First-principles data

CO2 adsorbed on Si-terminated ZrSi2(021) (axes c < a < b)
functional: rev-vdW-DF2
remark: this method missed its lab check
Ead (negative = bound): -0.79 eV
E_f [H2O(g)/CH4(g)/H2(g) reference]: 1.19 eV

dissociation of adsorbed CH3C(O)CC(CH3)O into adsorbed CH3CCC(CH3)O and O on Mo(110)
functional: optB88-vdW//rev-vdW-DF2
remark: the same calculation in rev-vdW-DF2 missed its lab check
Ea from the adsorbed reactant: 0.32 eV

cyclo-C(CH3)N(CH3)SiN(CH3) adsorption structure on Ir(111)
functional: optB88-vdW//rev-vdW-DF2
remark: the same calculation in rev-vdW-DF2 missed its lab check
formation energy referenced to gas-phase CH4, NH3, SiH4 and H2: 1.58 eV

amorphous GaZnO_x (Ga/Zn = 1/5), O atom (bonded to 4 Zn; 2.95 Å from the defect) at an O vacancy holding one H (charge -1; as H on metal; the missing O was bonded to 4 Zn; nearest metals Zn at 1.4 Å, Zn at 1.6 Å, Zn at 1.8 Å, Zn at 2.2 Å and Zn at 3.6 Å)
functional: LAK on r2SCAN geometries
remark: such values missed their lab check; a learned potential made the glass; metals trap two of the electrons, and in HSE06 such forms are almost never as stable as charge +1
¹⁷O C_Q: -1.74 MHz

the gas-phase dissociative electron attachment e⁻ + TaO(OMe)2 → TaO(OMe)⁻ + OCH3
functional: PBE0-D3(BJ)//ωB97X-D3(BJ)
remark: not checked against measurements
thermochemical onset at 0 K: 3.89 eV

cluster of 3 Ta atoms on a 4H-SiC(0001) surface whose top-layer Si atoms are each terminated by a single H, lowest energy found, reactions with the surface allowed
functional: r2SCAN+rVV10
remark: it reacts with the surface, and a lower structure may well be missing
shortest Ta-Ta distance in the cluster: 2.61 Å
shortest bond length to surface H: 1.78 Å
net Bader charge of the cluster: 3.49 e
sum of the Hirshfeld spin moments of the cluster atoms: 0.7 μ_B
binding energy of the cluster to the surface, relative to the free cluster in the same frozen geometry (positive if bound): 8.42 eV

polar dissociation of an isolated TiCl2Br molecule to TiClBr⁺ and Cl⁻ by electron impact
functional: CCSD(T)//ωB97X-D3(BJ)
remark: not checked against measurements
thermochemical onset at 0 K: 9.05 eV

NiSi(010) (clean surface, Pnma indexing, b = shortest axis), Ru atom (in O3Ru; bonded to 3 O, and to 3 Si and 2 Ni of the surface) of reacted RuO4 (split into O3Ru (on Ni and Si) and O (on Si)), surface coverage 0.89 nm⁻²
functional: PBEsol ΔSCF on r2SCAN+rVV10 geometries
remark: not checked against measurements; the thin slab distorts; the surface is metastable, as it has a lower form; other products may be lower; less sure for a transition metal in a compound
Ru 3d5/2 BE shift from Ru with 4 bonded O neighbors in RuO4 vapor (WF of the adsorbate-free surface added): -10.01 eV

polar orthorhombic (Pca21) HfO2 with Lu on 12.5% of the cation sites and Ta on 12.5% of the cation sites, σ = 0, Hf24Lu4Ta4O64 SQS (one configuration), monodomain, direction 1 = longest axis, direction 3 = +P defined from the fluorite structure
functional: DFT-LDA
remark: not checked against measurements
piezoelectric constant e33: -1.47 C m⁻²
piezoelectric constant e31: -1.37 C m⁻²
piezoelectric constant e32: -1.33 C m⁻²
piezoelectric constant e15: -0.18 C m⁻²
piezoelectric constant e24: 0.74 C m⁻²

gas-phase dissociative electron attachment e⁻ + Ni(MeCp)(allyl) → Ni(allyl)⁻ + MeCp
functional: B2GP-PLYP-D3(BJ)//ωB97X-D3(BJ)
remark: not checked against measurements
thermochemical onset at 0 K: 3.62 eV

bare Cu(111) surface, S atom (in OS; bonded to O, and to 2 Cu of the surface) of reacted SOCl2 (split into OS (on Cu) and 2 × Cl (on Cu)), surface coverage 1.14 nm⁻²
functional: PBEsol ΔSCF on r2SCAN+rVV10 geometries
remark: not checked against measurements; other products may be lower
S 2p3/2 core-level shift relative to S bonded to O and 2 Cl in gas-phase SOCl2, with the work function of the adsorbate-free surface added: -6.85 eV

one adsorbed Rh atom at an A-type step (square microfacet) of Rh(111) with an alternating Rh–Zn step edge
functional: transition-state theory on RPBE with PBEsol's prefactor
remark: the same calculation in r2SCAN+rVV10 missed its lab check on barriers; the added element's arrangement is assumed; only a scale, as the barrier is under 3 kT
terrace diffusion hop rate per path at 250 °C: 1.1e+11 s⁻¹
terrace diffusion hop rate per path at 400 °C: 2e+11 s⁻¹

gas-phase reaction Cr(tfac)3 → Cr(tfac)2 + tfac, tfac: trifluoroacetylacetonato
functional: a collision-limit estimate on ωB97M(2)//PBE0-D3(BJ)
remark: not checked against measurements
upper limit of log10 k∞ (k∞ in s⁻¹) at 200 °C: -16.1
upper limit of log10 k∞ (k∞ in s⁻¹) at 300 °C: -9.6
upper limit of log10 k∞ (k∞ in s⁻¹) at 400 °C: -4.9

InGaZnO4 (amorphous, low density, 5.24 g/cm³), In atom (bonded to 5 O; 4.00 Å from the defect) at an O vacancy holding one H (charge +1; as H on metal; the missing O was bonded to 1 In and 2 Zn; nearest metals Zn at 1.8 Å, In at 2.2 Å, Zn at 2.9 Å, Ga at 3.1 Å and Ga at 3.2 Å)
functional: HSE06 on r2SCAN geometries
remark: such values missed their lab check, which had only other elements; a learned potential made the glass; the sign means little, as η is near 1
C_Q(¹¹⁵In): 94 MHz

Nb-doped 2H-MoSe2 (P63/mmc) with 4.17% of Mo sites substituted (6.7×10²⁰ cm⁻³), bulk layered structure, periodically repeated neutral impurities, r2SCAN+rVV10 lattice of the pure host, spin-orbit coupling not included
functional: LAK on r2SCAN+rVV10 geometries
remark: the same calculation in HSE06 missed its lab check; the sampled k-points may miss some valleys
conductivity effective mass of the undoped host with an equal hole concentration in jellium: 0.993 m0
unscreened ħω_p (undoped host, same hole concentration in jellium): 0.967 eV

isolated HfO2(111) slab of 5 cation planes built from the cubic P-43m phase, at -4.5% biaxial strain, bare, held to its symmetry
functional: LDA on r2SCAN+rVV10 geometries
remark: not checked against measurements
energy of the equally strained parent crystal relative to the unstrained bulk monoclinic (P21/c) phase: 207.1 meV per cation

bare Co(0001), reaction Ru(tmm)(CO)3 → Ru(tmm)(CO)2* + CO* (Ru(tmm)(CO)3 = tricarbonyl(trimethylenemethane)ruthenium) at a full inhibitor layer of ethanol (bound by EtOH → C2H5O* + ½ H2; 5.4 per nm²), less one molecule per cell,, 1.47 nm² cell, gas at 10 Pa
functional: transition-state theory on r2SCAN+rVV10
remark: not checked against measurements; from a constrained structure, not a true saddle; the reference layer relaxed to a lower form; the top may be a constrained point on the way into the layer; with estimated vibrations
log10 of the frequency factor for reaction of the adsorbed molecule in s⁻¹ at 250 °C: 11.7
log10 k_fwd (k_fwd in s⁻¹, adsorbed reactant) at 250 °C: 2.2

extra cadmium atom in CH2-bridged organosilicate glass (SiCOH) with a CH2 bridge fraction of 0.25, EF at midgap
functional: r2SCAN meta-GGA
remark: not checked against measurements; the glass is a bond-switching model; no lower charge was tried
preferred charge state: 0.00 e

reaction Al(CH3CH(CH2)CH3)(N(CH3)2)* → Al(N(CH3)2)* + CH3CH(CH2)CH3* on Al-terminated γ-TiAl(110)
functional: harmonic transition-state theory on r2SCAN+rVV10//rev-vdW-DF2
remark: the same calculation in rev-vdW-DF2 missed its lab check on barriers; the slab's lower magnetic state isn't used
log10 of the forward rate coefficient in s⁻¹ at 200 °C: 3.1
log10 of the forward rate coefficient in s⁻¹ at 300 °C: 4.9
log10 of the forward rate coefficient in s⁻¹ at 400 °C: 6.2
log10 of the reverse rate constant in s⁻¹ at 300 °C, per site at unit coverages: 13.1

amorphous Ga-Zn oxide (Ga:Zn = 1:2)
functional: G0W0 from r2SCAN
remark: a learned potential made the glass; larger cells give narrower gaps
computed Eg (incl. band tails): 3.38 eV

isolated neutral C–S diatomic system, energies in the center-of-mass system, collision at zero impact parameter, lowest state found
functional: scalar-relativistic PBE0
remark: not checked against measurements
r_min at 1000 eV: 0.3021 Å

cubic diamond (C), substitutional Te dopant, charge state -1, 1 unpaired electron, off-center Te, free-carrier scattering neglected, defect concentration 1×10²⁰ cm⁻³, T = 300 K, RTA
functional: r2SCAN + T-matrix and Boltzmann transport
remark: this method missed its lab check on dopants that give free carriers; leaves out scattering by the defect's spin or reorientation
vibrational frequency below which modes carry 50% of the phonon heat flux: 8.9 THz
mean free path below which phonons carry 50% of the heat: 130 nm

tetragonal Pt8Ti in I4/mmm
functional: LAK
remark: not checked against measurements
ballistic conductance per unit area across the (001) plane: 1.02 ×10¹⁵ S/m²
ballistic conductance per unit area across the (100) plane: 0.951 ×10¹⁵ S/m²
ballistic conductance per unit area across the (110) plane: 0.940 ×10¹⁵ S/m²
ballistic conductance per unit area across the (101) plane: 1.02 ×10¹⁵ S/m²
ballistic conductance per unit area across the (111) plane: 1.02 ×10¹⁵ S/m²
direction-averaged specific Sharvin conductance: 0.986 ×10¹⁵ S/m²

alpha-quartz SiO2 in P3221, B on Si's site next to Ga on Si's site, charge -1, C1 symmetry
functional: r2SCAN meta-GGA
average B–O bond length over 3 bonds to the defect B: 1.447 Å
net μ_spin: 1 μ_B

CH3N(CH3)CH2CH2NCH3* → CH3N(CH3)CH2CHNCH3* + H* on the Si-terminated CoSi2(111) surface
functional: r2SCAN+rVV10//rev-vdW-DF2
remark: not checked against measurements
reaction energy at infinite separation of the adsorbed species: 0.09 eV

Nb-doped SnO2 (P42/mnm, 6.25% of Sn sites substituted, 1.7×10²¹ cm⁻³), neutral dopants arranged periodically, fixed undoped r2SCAN cell, without spin-orbit interaction
functional: LAK on r2SCAN geometries
remark: not checked against measurements; dopant states pin the Fermi level, so the carrier count is an estimate
supercell magnetic moment per dopant atom: 0.92 μ_B
spin magnetic moment at the Nb site: 0.70 μ_B
magnetic moment on the nearest neighbors of Nb: -0.05 μ_B

amorphous InGaZnO_x (In/Ga/Zn molar ratio 3/2/1), O atom (bonded to 3 In and 1 Ga; 3.02 Å from the defect) at interstitial H (charge +1; as a hydroxyl; nearest metals Ga at 2.4 Å, In at 2.6 Å, In at 2.9 Å, In at 2.9 Å and In at 3.1 Å)
functional: r2SCAN meta-GGA
remark: not checked against measurements; a learned potential made the glass; includes a lasting rearrangement of the glass; without the cell's charged background, about 0.2 eV higher per unit of positive charge; with the core hole its sign may differ
initial-state O 1s binding energy relative to the average for oxygen in the defect-free film: -0.16 eV
O 1s BE shift (initial state only, same atom, defective minus pristine): 0.15 eV

TiSi2 in Fddd, Li on Si's site
functional: optB86b-vdW on r2SCAN geometries
remark: not checked against measurements
dissolution energy of Li with elemental bulk Li and Si as reference states: 1.49 eV

orthorhombic AlPt2 in Pnma, r2SCAN-relaxed structure, b < a < c
functional: r2SCAN+SOC + Boltzmann transport with a constant mean free path
remark: the same calculation in r2SCAN missed its lab check
Hall carrier concentration nH at 295 K (from the magnitude of the mean RH): 3.21 ×10²² cm⁻³
Hall mobility at 295 K normalized to a 1 nm mean free path: 1.16 cm2/V·s

perovskite SrSnO3, (001) film at -3% biaxial strain, space group I4/mcm
functional: DFT (PBEsol)
remark: not checked against measurements; its symmetry isn't settled
lowest zone-center optical phonon frequency of the 20-atom cell without LO-TO splitting: 24 cm^-1
highest Γ-point optical phonon frequency (20-atom cell, without LO-TO splitting): 763 cm^-1

an isolated pair of neutral Br and Ru atoms, lowest electronic state found, classical scattering by the repulsive part of the potential, Br striking Ru at rest, by laboratory energy
functional: scalar-relativistic r2SCAN
remark: not checked against measurements
nuclear stopping cross-section Sn(E) at E = 179 eV: 402 eV Å²
nuclear stopping cross-section Sn(E) at E = 537 eV: 781 eV Å²
nuclear stopping cross-section Sn(E) at E = 1791 eV: 1420 eV Å²
nuclear stopping cross-section Sn(E) at E = 5372 eV: 2230 eV Å²

reaction of adsorbed WCl5 with adsorbed AlH2 to form adsorbed WCl4 and AlH2Cl on W(110)
functional: optB88-vdW//rev-vdW-DF2
remark: the same calculation in rev-vdW-DF2 missed its lab check; the barrier may be far too high, as the path may not begin at the reactant's lowest pose; only an estimate, as no saddle converged
reaction barrier referenced to the separately adsorbed reactants: 0.67 eV